DFT results

SnGe8Si3 (Pmm2) was studied in GGA-PBEsol, where its formation energy per atom equals 0.03 eV/atom.

hexagonal NbNi₆Al (#187) was studied in vdW-DF-cx (remark: doubtful: it includes the strain energy of another functional's geometry), where its formation energy per atom equals -0.36 eV/atom.

Within GGA-PBEsol, monoclinic CsLiMgS₂ (#12) is found to have a formation energy per atom of -1.40 eV/atom.

hexagonal SrPt₃Ag₂ (#191) was studied in SevenNet-0 (machine-learned potential), where its formation energy per atom equals -0.42 eV/atom.